First-principles data

Calculations on a neutral vacant magnesium site (VMg) in MgNbPd6 in P4/mmm (32-site supercell) with r²SCAN yield a mean outward NN displacement Δr around the defect of -0.011 Å and a maximum host-atom displacement of 0.018 Å.
With r²SCAN, we obtain for a neutral Cu vacancy (site 2 of 11) in Cu11Sb3 in Pm (28-atom cell) a mean outward NN displacement Δr around the defect of -0.010 Å and a maximum host-atom displacement of 0.170 Å.